Simulation summary

[r²SCAN] Ca4HfPtO8 (space group P2/m): shortest Hf–X distance (X in the first shell) = 2.052 angstrom, distance from hafnium to the furthest atom in its first coordination sphere = 2.122 angstrom